At the GGA-PBEsol level, Lu4PdGe8 (space group Pmm2) (at 2.5 GPa) shows a cell volume per atom of 18.5 Å³ per atom.
At the PET-OMAD-S (machine-learned potential) level, CsW2Se6 (space group Fd-3m) shows a cell volume per atom of 30.9 Å³ per atom.